the gas-phase DEA channel SnH3(NiPr2) + e⁻ → SnH3 + NiPr2⁻ was studied in ωB97M-V//ωB97X-D3(BJ) (remark: not checked against measurements), where its thermochemical threshold energy at 0 K equals 1.76 eV.

electron ionization of gaseous NI with loss of a neutral iodine atom to leave N⁺ + 2e⁻ was studied in B2GP-PLYP-D3(BJ)//ωB97X-D3(BJ) (remark: not checked against measurements), where its thermochemical threshold energy at 0 K equals 16.02 eV.

Within ωB97M-V//ωB97X-D3(BJ), the gas-phase dissociative electron attachment e⁻ + SnMe3(iPr) → SnMe2(iPr)⁻ + CH3 (remark: not checked against measurements) is found to have a thermochemical threshold energy at 0 K of 1.34 eV.

the gas-phase dissociative ionization e⁻ + SbH2Et → SbH2 + C2H5⁺ + 2 e⁻ was studied in PBE0-D3(BJ)//ωB97X-D3(BJ) (remark: not checked against measurements), where its thermochemical threshold energy at 0 K equals 10.37 eV.

the gas-phase dissociative electron attachment e⁻ + InMe2(OPh) → InMe2 + OPh⁻ was studied in B2GP-PLYP-D3(BJ)//ωB97X-D3(BJ) (remark: not checked against measurements), where its thermochemical threshold energy at 0 K equals 0.70 eV.

the loss of Cl⁻ from HfOCl on gas-phase electron attachment to leave neutral HfO was studied in PBE0-D3(BJ)//ωB97X-D3(BJ) (remark: not checked against measurements), where its thermochemical threshold energy at 0 K equals 0.90 eV.

the gas-phase dissociative ionization e⁻ + POCl3 → POCl2⁺ + Cl + 2 e⁻ was studied in PBE0-D3(BJ)//ωB97X-D3(BJ) (remark: not checked against measurements), where its thermochemical threshold energy at 0 K equals 12.60 eV.

the gas-phase dissociative electron attachment e⁻ + InMe2(OtBu) → InMe2 + OtBu⁻ was studied in ωB97M-V//ωB97X-D3(BJ) (remark: not checked against measurements), where its thermochemical threshold energy at 0 K equals 1.71 eV.

Within r²SCAN-D4//ωB97X-D3(BJ), the loss of H⁻ from AlH(SiH3) on gas-phase electron attachment to leave neutral Al(SiH3) (remark: not checked against measurements) is found to have a thermochemical threshold energy at 0 K of 1.74 eV.

H⁻ formation from gaseous SbH2Br by electron-induced ion-pair dissociation, leaving SbHBr⁺ was studied in CCSD(T)//ωB97X-D3(BJ) (remark: not checked against measurements), where its thermochemical threshold energy at 0 K equals 10.24 eV.

Within PBE0-D3(BJ)//ωB97X-D3(BJ), the gas-phase ion-pair formation e⁻ + BMe3(OH2) → BMe2(OH2)⁺ + CH3⁻ + e⁻ (remark: not checked against measurements) is found to have a thermochemical threshold energy at 0 K of 8.84 eV.

Within r²SCAN-D4//ωB97X-D3(BJ), the gas-phase dissociative electron attachment e⁻ + VMe4 → VMe3 + CH3⁻ (remark: not checked against measurements) is found to have a thermochemical threshold energy at 0 K of 2.47 eV.

Within B2GP-PLYP-D3(BJ)//ωB97X-D3(BJ), the gas-phase dissociative electron attachment e⁻ + SnCl4(py) → SnCl4⁻ + pyridine (py: pyridine) (remark: not checked against measurements) is found to have a thermochemical threshold energy at 0 K of -1.71 eV.

the gas-phase dissociative ionization e⁻ + Mg(NH2)(NEtMe) → Mg(NH2) + NEtMe⁺ (rearranged) + 2 e⁻ was studied in r²SCAN-D4//ωB97X-D3(BJ) (remark: not checked against measurements), where its thermochemical threshold energy at 0 K equals 8.05 eV.

the gas-phase dissociative ionization e⁻ + TiCl(OEt) → TiCl + OEt⁺ (rearranged) + 2 e⁻ was studied in PBE0-D3(BJ)//ωB97X-D3(BJ) (remark: not checked against measurements), where its thermochemical threshold energy at 0 K equals 11.01 eV.

the gas-phase dissociative electron attachment e⁻ + MoCl(OEt) → Mo(OEt)⁻ + Cl was studied in PBE0-D3(BJ)//ωB97X-D3(BJ) (remark: not checked against measurements), where its thermochemical threshold energy at 0 K equals 3.80 eV.